* NH2-adsorbed hydroxylated m-ZrO2 (001) surface, 7.5 bridging OH groups/nm², molecular adsorption, coverage 0.93 nm⁻²: r²SCAN+rVV10 shortest N(adsorbate)-Zr(surface) bond length 2.31 Å, shortest hydrogen bond donated by the adsorbate's N-H group, H···O distance 2.28 Å, largest change in N-H bond length on adsorption -0.008 Å